Simulation summary

Compound  Case  Method  Remark  ΔE_ads for the molecularly adsorbed state (negative = stable) [eV]
clean Ru(0001)  tetrakis(dimethylamido)hafnium adsorbed on a full inhibitor layer of trimethoxy(propyl)silane (bound by Si(nPr)(OMe)3 → SiC6H15O3* + ½ H2; 1.9 per nm²), 1.57 nm² surface unit cell  optB88-vdW//r²SCAN+rVV10  not checked against measurements  -0.96
amorphous Si3N4, surface groups: 4.3 NH2/nm² + 4.3 NH/nm²  3-hexyne adsorbed, 1.16 nm² surface unit cell  ωB97M-V//r²SCAN+rVV10  not checked against measurements; one patch of a glass that a learned potential made; the slab has a lower form  -0.82